At the DD-PBE0 + transition-state theory with r2SCAN prefactors level, an O vacancy holding one H in amorphous In-Ga-Zn oxide (In:Ga:Zn = 1:3:6) (mean over sites) (remark: a learned potential made the glass; not checked against measurements) shows a log10 of the hop rate (s⁻¹) for the lowest-barrier H jump between metal atoms, charge state +1, 100 °C of -7.1, a log10 of the hop rate (s⁻¹) for the lowest-barrier H jump between metal atoms, charge state +1, 250 °C of -1.4 and a log10 of the hop rate (s⁻¹) for the lowest-barrier H jump between metal atoms, charge state +1, 400 °C of 1.9. According to HSE06 + transition-state theory with r2SCAN prefactors, H interstitial in amorphous InGaZnO₄ (cooling rate 270 K/ps) (avg. over sites) (remark: a learned potential made the glass; not checked against measurements; in r2SCAN it would probably ionise first at some sites) has a log10 of the hop rate (s⁻¹) for the lowest-barrier H jump between metal atoms, charge state -1, 100 °C of 2.0, a log10 of the hop rate (s⁻¹) for the lowest-barrier H jump between metal atoms, charge state -1, 250 °C of 5.2 and a log10 of the hop rate (s⁻¹) for the lowest-barrier H jump between metal atoms, charge state -1, 400 °C of 7.0. At the DD-PBE0 + transition-state theory with r2SCAN prefactors level, oxygen vacancy in amorphous In–Ga–O (In:Ga = 1:1) (avg. over sites) (remark: a learned potential made the glass; not checked against measurements) shows a log10 of the vacancy jump rate in Hz at 100 °C, lowest-barrier jump, charge state +2 of 2.9, a log10 of the vacancy jump rate in Hz at 250 °C, lowest-barrier jump, charge state +2 of 5.9 and a log10 of the vacancy jump rate in Hz at 400 °C, lowest-barrier jump, charge state +2 of 7.5. At the HSE06 (relaxed in HSE06) + transition-state theory with r2SCAN prefactors level, two H trapped at one O vacancy in amorphous In–Ga–Zn–O with an In:Ga:Zn cation ratio of 1:1:4 (avg. over sites) (remark: a learned potential made the glass; not checked against measurements) shows a log₁₀(k/s⁻¹), 2 M–H → M–H + hydroxyl via the lowest barrier, charge state 0, 100 °C of -7.3, a log₁₀(k/s⁻¹), 2 M–H → M–H + hydroxyl via the lowest barrier, charge state 0, 250 °C of -1.6 and a log₁₀(k/s⁻¹), 2 M–H → M–H + hydroxyl via the lowest barrier, charge state 0, 400 °C of 1.7.